crystal	case	functional	remark	E<sub>t</sub> − E<sub>v</sub> (+1/0), 4H-SiC [eV]	E<sub>t</sub> − E<sub>v</sub> (0/-1), 4H-SiC [eV]	E<sub>t</sub> − E<sub>v</sub> (-1/-2), 4H-SiC [eV]
O vacancy with added NH near the interface of SiO2 on the polar faces of 4H-SiC (model 3)	depth 0.8 Å from interface 1 into amorphous SiO<sub>2</sub>, 4H-SiC Si face (0001)	HISS	one site in one model; one charge is only metastable; the passivant doesn't stay bonded at the defect; its rebonding leaves an atom further out short of a bond; the same calculation in HSE06 missed its lab check	-0.39	4.13	3.68